DFT results

La2MgPt3Ge4 [P-4m2] was studied in r²SCAN, where its electrons per atom (filled shells, Ge 4s) equals 1.4, its band centre from the Fermi level (filled shells, Ge 4s) equals -8.91 eV, its electrons per atom (filled shells, Ge 4p) equals 3.0 and its band centre from the Fermi level (filled shells, Ge 4p) equals -3.28 eV. AgCaGe$_{2}$ [Pnma] was studied in r²SCAN, where its electrons per atom (filled shells, Ag 4d) equals 9.8, its band centre from the Fermi level (filled shells, Ag 4d) equals -5.24 eV, its electrons per atom (filled shells, Ge 4s) equals 1.5, its band centre from the Fermi level (filled shells, Ge 4s) equals -8.72 eV, its electrons per atom (filled shells, Ge 4p) equals 3.3 and its band centre from the Fermi level (filled shells, Ge 4p) equals -3.04 eV. Within r²SCAN, PuB$_{12}$ [Fm$\bar{3}$m] is found to have an electrons per atom (filled shells, Pu 6d) of 2.4, a band centre from the valence band top (filled shells, Pu 6d) of -5.34 eV, an electrons per atom (filled shells, Pu 5f) of 5.2, a band centre from the valence band top (filled shells, Pu 5f) of -1.08 eV, an electrons per atom (filled shells, B 2p) of 2.3 and a band centre from the valence band top (filled shells, B 2p) of -4.82 eV. CdBiO$_{3}$ [R3] was studied in r²SCAN, where its electrons per atom (filled shells, O 2p) equals 5.1 and its band centre from the valence band top (filled shells, O 2p) equals -2.76 eV. AlNi$_{3}$Hf$_{2}$ [P6$_{3}$/mmc] was studied in r²SCAN, where its electrons per atom (filled shells, Hf 5d) equals 3.1, its band centre from the Fermi level (filled shells, Hf 5d) equals -2.66 eV, its electrons per atom (filled shells, Ni 3d) equals 8.8, its band centre from the Fermi level (filled shells, Ni 3d) equals -2.44 eV, its electrons per atom (filled shells, Al 3p) equals 2.6 and its band centre from the Fermi level (filled shells, Al 3p) equals -3.45 eV. Within r²SCAN, AuSc$_{2}$Se [Cmcm] is found to have an electrons per atom (filled shells, Sc 3d) of 1.9, a band centre from the Fermi level (filled shells, Sc 3d) of -2.62 eV, an electrons per atom (filled shells, Au 5d) of 9.5, a band centre from the Fermi level (filled shells, Au 5d) of -5.32 eV, an electrons per atom (filled shells, Se 4p) of 4.8 and a band centre from the Fermi level (filled shells, Se 4p) of -4.85 eV. RhSm$_{3}$ [Pnma] was studied in r²SCAN, where its electrons per atom (filled shells, Sm 5d) equals 2.1, its band centre from the Fermi level (filled shells, Sm 5d) equals -1.53 eV, its electrons per atom (filled shells, Rh 4d) equals 8.4 and its band centre from the Fermi level (filled shells, Rh 4d) equals -2.65 eV. Within r2SCAN+rVV10, Bi$_{2}$Pd$_{4}$Sr$_{3}$ [C2/m] is found to have an electrons per atom (filled shells, Pd 4d) of 9.6, a band centre from the Fermi level (filled shells, Pd 4d) of -2.74 eV, an electrons per atom (filled shells, Bi 6s) of 1.8, a band centre from the Fermi level (filled shells, Bi 6s) of -11.27 eV, an electrons per atom (filled shells, Bi 6p) of 4.0 and a band centre from the Fermi level (filled shells, Bi 6p) of -2.84 eV. Within r2SCAN+rVV10, C$_{22}$H$_{26}$Cd$_{2}$N$_{8}$O$_{18}$ [P$\bar{1}$] is found to have an electrons per atom (filled shells, Cd 4d) of 10, a band centre from the valence band top (filled shells, Cd 4d) of -5.72 eV, an electrons per atom (filled shells, C 2p) of 2.5, a band centre from the valence band top (filled shells, C 2p) of -4.89 eV, an electrons per atom (filled shells, O 2p) of 4.8 and a band centre from the valence band top (filled shells, O 2p) of -3.04 eV. Within r2SCAN+rVV10, C$_{17}$H$_{13}$N$_{3}$O$_{2}$S [P$\bar{1}$] is found to have an electrons per atom (filled shells, N 2p) of 3.5, a band centre from the valence band top (filled shells, N 2p) of -3.68 eV, an electrons per atom (filled shells, S 3p) of 3.9 and a band centre from the valence band top (filled shells, S 3p) of -2.34 eV. Within r²SCAN, BiAg$_{4}$Mg$_{5}$ [P4/mmm] is found to have an electrons per atom (filled shells, Ag 4d) of 9.9, a band centre from the Fermi level (filled shells, Ag 4d) of -5.44 eV, an electrons per atom (filled shells, Bi 6s) of 1.9, a band centre from the Fermi level (filled shells, Bi 6s) of -11.17 eV, an electrons per atom (filled shells, Bi 6p) of 3.9 and a band centre from the Fermi level (filled shells, Bi 6p) of -3.17 eV. Within r²SCAN, In$_{2}$AgSr$_{8}$ [C2/m] is found to have an electrons per atom (filled shells, Ag 4d) of 9.9, a band centre from the Fermi level (filled shells, Ag 4d) of -4.62 eV, an electrons per atom (filled shells, In 5s) of 1.7, a band centre from the Fermi level (filled shells, In 5s) of -5.03 eV, an electrons per atom (filled shells, In 5p) of 3.8 and a band centre from the Fermi level (filled shells, In 5p) of -0.90 eV. BaAg3Ga2 [Cmcm] was studied in r²SCAN, where its electrons per atom (filled shells, Ga 4p) equals 2.7 and its band centre from the Fermi level (filled shells, Ga 4p) equals -2.98 eV. Within r²SCAN, Al$_{2}$Au$_{3}$Cu$_{2}$ [Immm] is found to have an electrons per atom (filled shells, Cu 3d) of 9.8, a band centre from the Fermi level (filled shells, Cu 3d) of -3.21 eV, an electrons per atom (filled shells, Au 5d) of 9.6, a band centre from the Fermi level (filled shells, Au 5d) of -5.54 eV, an electrons per atom (filled shells, Al 3p) of 2.6 and a band centre from the Fermi level (filled shells, Al 3p) of -4.61 eV. In$_{2}$La [Imma] was studied in r²SCAN, where its electrons per atom (filled shells, La 5d) equals 2.2, its band centre from the Fermi level (filled shells, La 5d) equals -1.70 eV, its electrons per atom (filled shells, La 4f) equals 0.1, its band centre from the Fermi level (filled shells, La 4f) equals -1.29 eV, its electrons per atom (filled shells, In 5s) equals 1.1 and its band centre from the Fermi level (filled shells, In 5s) equals -5.77 eV. Within r²SCAN, Np2Ti2O5S2 [I4/mmm] is found to have an electrons per atom (filled shells, Np 6d) of 1.4, a band centre from the valence band top (filled shells, Np 6d) of -4.53 eV, an electrons per atom (filled shells, Np 5f) of 4.1, a band centre from the valence band top (filled shells, Np 5f) of -0.47 eV, an electrons per atom (filled shells, Ti 3d) of 2.0 and a band centre from the valence band top (filled shells, Ti 3d) of -5.86 eV. InNa$_{3}$Br$_{4}$ [P2/c] was studied in r2SCAN+rVV10, where its electrons per atom (filled shells, In 5s) equals 1.9, its band centre from the valence band top (filled shells, In 5s) equals -2.31 eV, its electrons per atom (filled shells, In 5p) equals 0.9, its electrons per atom (filled shells, Br 4p) equals 5.6 and its band centre from the valence band top (filled shells, Br 4p) equals -2.48 eV. Within r2SCAN+rVV10, InSiTe3 [C2/m] is found to have an electrons per atom (filled shells, Te 5p) of 4.2 and a band centre from the valence band top (filled shells, Te 5p) of -2.20 eV. Cs3UPu2Se6 [C2/m] was studied in r2SCAN+rVV10, where its electrons per atom (filled shells, Pu 5f) equals 5.3, its band centre from the valence band top (filled shells, Pu 5f) equals -1.15 eV, its electrons per atom (filled shells, Se 4p) equals 4.7 and its band centre from the valence band top (filled shells, Se 4p) equals -3.05 eV. Within r2SCAN+U, KO7Rb2U2 [Cmcm, No. 63] is found to have an electrons per atom (filled shells, U 5f) of 2.5, a band centre from the valence band top (filled shells, U 5f) of -2.25 eV, an electrons per atom (filled shells, O 2p) of 4.7 and a band centre from the valence band top (filled shells, O 2p) of -2.87 eV. Ga$_{3}$Pt$_{12}$Ge [P4/mmm] was studied in r²SCAN, where its electrons per atom (filled shells, Pt 5d) equals 8.9, its band centre from the Fermi level (filled shells, Pt 5d) equals -3.49 eV, its electrons per atom (filled shells, Ga 4s) equals 1.3, its band centre from the Fermi level (filled shells, Ga 4s) equals -6.72 eV, its electrons per atom (filled shells, Ga 4p) equals 2.1 and its band centre from the Fermi level (filled shells, Ga 4p) equals -5.00 eV. Within r²SCAN, GaAc [Cmcm] is found to have an electrons per atom (filled shells, Ga 4p) of 2.2 and a band centre from the Fermi level (filled shells, Ga 4p) of -1.90 eV. Within r²SCAN, Pd$_{6}$La$_{2}$As$_{3}$ [P$\bar{6}$2m] is found to have an electrons per atom (filled shells, As 4s) of 1.5, a band centre from the Fermi level (filled shells, As 4s) of -11.99 eV, an electrons per atom (filled shells, As 4p) of 3.6 and a band centre from the Fermi level (filled shells, As 4p) of -4.16 eV. Within r²SCAN, Cs$_{3}$SrCu$_{2}$S$_{7}$C$_{7}$N$_{7}$ [I$\bar{4}$2m] is found to have an electrons per atom (filled shells, Cs 5p) of 6.0, a band centre from the valence band top (filled shells, Cs 5p) of -8.20 eV, an electrons per atom (filled shells, Cu 3d) of 9.8, a band centre from the valence band top (filled shells, Cu 3d) of -1.15 eV, an electrons per atom (filled shells, C 2p) of 2.2 and a band centre from the valence band top (filled shells, C 2p) of -4.91 eV.